amorphous InGaZnO$_4$ with a low mass density of 4.75 g cm⁻³, O atom (bonded to 2 In and 1 Ga; 3.30 Å from the defect) (the higher in coupling of 2 such) at an O vacancy (charge 0; the missing O was bonded to 2 In and 1 Ga; nearest metals In at 1.5 Å, Ga at 1.7 Å, Zn at 2.5 Å, In at 2.7 Å and Ga at 3.0 Å) | HSE06 on r2SCAN geometries (remark: such values missed their lab check; a learned potential made the glass; includes a lasting rearrangement of the glass) | quadrupole coupling C_Q of ¹⁷O: 5.04 MHz